hybrid DFT (HSE06) run on FeCoYSiGe (space group P-4m2, no. 115), 1/1 superlattice (remark: doubtful: it includes the strain energy of another functional's geometry) finished: formation energy from the elements = -0.36 eV per atom
hybrid DFT (HSE06) run on TiZrHf2N2 (space group P2/m, no. 10), 2/2 superlattice finished: formation energy from the elements = -1.27 eV per atom
PET-OMat-S (machine-learned potential) run on Pt2FeV (space group P4/mmm, no. 123) finished: c44 = 120.8 GPa, Poisson's ratio from the Hill-averaged bulk and shear moduli = 0.182, isotropic aggregate VP = 4.294 km s⁻¹, S-wave velocity of the polycrystalline material = 2.677 km s⁻¹, Debye temperature from elastic wave velocities = 364.8 K
DFT (LDA) run on CdHgRu4P2 (space group C2/m), 2 + 2 superlattice finished: electronic DOS in a window of about ±0.4 eV centered on the Fermi energy = 0.699 states/eV per atom